Calculated properties

Compound & Space group & Method & Result \\
\hline
Sc4GeSbTe2 & P2/m & r2SCAN & C46 14.7 GPa \\
PmCl$_{3}$ (promethium trichloride) & P6$_{3}$/mmc & r2SCAN+rVV10 & Pm–Cl nearest-neighbor distance 2.74 Å \\
GaAu$_{3}$Sr & I4mm & r2SCAN & E$_{form}$ -0.60 eV atom⁻¹ \\
VAgBr$_{6}$ & R$\bar{3}$ & HSE06 & theoretical E$_{g}$^dir 0.90 eV; bandgap calculated with spin–orbit coupling (SOC) 0.81 eV \\
U$_{2}$LiNa$_{3}$S$_{6}$ & C2/m & r2SCAN & magnetic moment 0.33 μB/atom \\
Ce$_{2}$La$_{2}$O$_{5}$Se$_{2}$ & I4/mmm & r2SCAN & E_above_hull 87 meV/atom; cohesive energy E$_{c}$ 6.45 eV atom⁻¹; density ρ 5.74 g/cm3 \\
Ag$_{2}$NaPSe$_{4}$ & I$\bar{4}$2m & r2SCAN+rVV10 & mean Bader charge on sodium atoms 0.89 e; mean Bader charge on silver atoms 0.33 e; mean Bader charge on phosphorus atoms 0.54 e; mean Bader charge on selenium atoms -0.52 e \\
InAlTe3 & Cc & r2SCAN+rVV10 & [101]-direction electron mass 0.20 m_e; [10$\bar{1}$]-direction electron mass 0.36 m_e; b-axis electron effective mass 0.42 m_e \\
Ta$_{5}$S$_{8}$ & P6$_{3}$/mmc & HSE06 & maximum absolute site-projected moment within Ta spheres 0.75 μB \\
Al$_{2}$ZnMg$_{2}$ & P4/mbm & r2SCAN & unscreened intraband plasma energy 6.32 eV; lowest principal unscreened plasma frequency 5.84 eV; first (lowest) plasmon energy 12.92 eV; quasi-static Q$_{LSPR}$ (−ε$_{1}$/ε$_{2}$) at 633 nm 0.78; fraction of incident sunlight absorbed by an opaque specimen 24 %; visible transmittance T$_{vis}$ at a film thickness of 10 nm 11 % \\
Ga$_{3}$In$_{4}$CuBa$_{2}$ & P$\bar{4}$m2 & r2SCAN & real part of the dielectric function at 633 nm -5.2; imaginary part of the relative permittivity at 633 nm 24 \\
Bi$_{2}$AgSr$_{2}$ & C2/m & r2SCAN+rVV10 & reflectivity at 450 nm 37 %; reflectivity at 550 nm 41 %; reflectivity at 633 nm 46 %; reflectivity at 650 nm 46 % \\
AgNa$_{5}$P$_{2}$ & P6$_{3}$/mmc & r2SCAN & effective mass of conduction electrons within the a–b plane 0.56 m_e; electron mass parallel to the c-axis 0.34 m_e \\
LiSiBO$_{4}$ & I$\bar{4}$ & r2SCAN & band-gap shift per unit pressure 64.0 meV/GPa; theoretical ∂E$_{g}$/∂(ln V) -6.54 eV; theoretical volume deformation potential of the minimum direct band gap -8.57 eV; bulk modulus 102 GPa \\
Al$_{3}$CoZr$_{2}$ & P6$_{3}$/mmc & r2SCAN & mean Bader charge on zirconium atoms 1.12 e; mean Bader charge on cobalt atoms -2.04 e; mean Bader charge on aluminum atoms -0.07 e \\
churchite-type YPO$_{4}$·2H$_{2}$O & - & r2SCAN+rVV10 shifted to the HSE06 gap & energy at which direct absorption first reaches 1 per micrometre 8.18 eV; theoretical excess of the optical onset over the energy gap 0.38 eV; energy at which direct absorption first reaches 10 per micrometre 8.28 eV; coefficient of direct absorption for 589 nm light 0.00 per μm; η$_{max}$ of an ideal 0.5 μm thick solar cell (direct transitions only) 0.0 % \\
C$_{12}$H$_{15}$Cl$_{2}$CoN$_{4}$O & P$\bar{1}$ & r2SCAN+rVV10 & number of 2p electrons per nitrogen atom in filled states 3.7; centroid of the occupied N 2p PDOS (E$_{VBM}$ = 0) -4.94 eV; number of 1s electrons per hydrogen atom in filled states 0.6; centroid of the occupied H 1s PDOS (E$_{VBM}$ = 0) -5.86 eV; number of 3p electrons per chlorine atom in filled states 5.6; centroid of the occupied Cl 3p PDOS (E$_{VBM}$ = 0) -1.06 eV \\
YCrO4 & I4122 & r2SCAN+U & E$_{form}$ -2.79 eV atom⁻¹ \\
Sn$_{3}$S$_{4}$ & C2/m & r2SCAN+rVV10 & band-gap shift per unit pressure -93.9 meV/GPa; theoretical ∂E$_{g}$/∂(ln V) 3.21 eV; theoretical volume deformation potential of the minimum direct band gap 3.21 eV; bulk modulus 34.2 GPa \\
FrNbP$_{2}$O$_{8}$ & C2/m & HSE06 & theoretical bandgap energy 4.22 eV \\
RhY$_{3}$K$_{3}$O$_{8}$ & R$\bar{3}$m & r2SCAN & mean Bader charge on potassium atoms 0.83 e; mean Bader charge on yttrium atoms 2.18 e; mean Bader charge on rhodium atoms 1.53 e; mean Bader charge on oxygen atoms -1.32 e \\
Ti8C5O3 & R-3m & r2SCAN & D(E$_{F}$) 0.34 per eV per atom \\
Sn$_{6}$Au$_{2}$Ir & Immm & r2SCAN & cell volume per atom 23.9 Å³ per atom \\
Hf2OsH2 & I4/mmm & r2SCAN & reflectivity at 450 nm 42 %; reflectivity at 550 nm 44 %; reflectivity at 633 nm 44 %; reflectivity at 650 nm 44 % \\